Calculated properties

With N12, we obtain for a neutral Zn vacancy defect in tetragonal ZnAgSr2 (P4/mmm, No. 123) (32-atom supercell, elemental reference states) (remark: doubtful: it includes the strain energy of another functional's geometry) a defect formation energy of 0.49 eV.
With mBEEF, we obtain for a neutral Mg vacancy in Mg3Y3IrPt2 (P31m) (27-atom cell, from the pure elements) (remark: doubtful: it includes the strain energy of another functional's geometry) a defect formation energy of 1.83 eV.
Calculations on a neutral S vacancy (site 4 of 8) in TaW2MoS8 (Cm) (24-atom cell, from the pure elements) with mBEEF (remark: doubtful: it includes the strain energy of another functional's geometry) yield a defect formation energy of 2.94 eV.
Calculations on a neutral As vacancy defect (site 3 of 3) in tetragonal Ga3As2Sb (P-4m2, No. 115) (24-atom supercell, elemental reference states) with MACE-MPA-0 (machine-learned potential) yield a defect formation energy of 2.60 eV.
With r2SCAN+rVV10, we obtain for a neutral Sb antisite on the vanadium site in tetragonal Co5V4Sb5 (I-4, No. 82) (28-atom supercell, elemental reference states) (remark: doubtful: it includes the strain energy of another functional's geometry) a defect formation energy of 1.91 eV.
Calculations on a neutral Cd antisite on the Pb site in monoclinic Sn2CdPbTe4 (P2/m, No. 10) (32-atom supercell, elemental reference states) with DFT-r2SCAN yield a defect formation energy of 0.20 eV.
Calculations on a neutral Bi interstitial in cubic Bi4Ba3O12 (Im-3, No. 204) (38-atom supercell, elemental reference states) with DFT-PBEsol yield a defect formation energy of -2.84 eV.
With DFT-PBEsol, we obtain for a neutral Mn vacancy defect (site 1 of 3) in orthorhombic Pt2CoFe6Mn3 (Pmm2, No. 25) (48-atom supercell, elemental reference states) (remark: doubtful) a defect formation energy of 2.39 eV.